At the HSE06 level, W₂MoTe₄Se₂ in P3m1, trigonal shows a calculated band gap of 0.73 eV.